r2SCAN ΔSCF on r2SCAN+rVV10 geometries gives a surface Mo atom (bonded to O and 10 Mo, and to N of the adsorbate; 0.9 Å below the adsorbate-free surface's top heavy atom; one of 2 alike) beside the adsorbed product of the step Ti(NMe2)4 → Ti(NMe2)3* + NMe2* on Mo(110), with half a layer of O in threefold hollows (2×1) (coverage 0.89 per nm²) (remark: its lab check passed, but had no case like this; the product may have lower forms) a BE(Mo 3d5/2) relative to the Fermi edge with single-line experimental calibration of 228.02 eV, a molybdenum 3d5/2 core-electron binding energy shift (ΔCEBE) from the same level in the substrate of 0.13 eV, an initial-state term of ΔEB(Mo 3d5/2) relative to the substrate line of 0.29 eV and a final-state relaxation term in BE(Mo 3d5/2) − BE(substrate Mo 3d5/2) of -0.16 eV.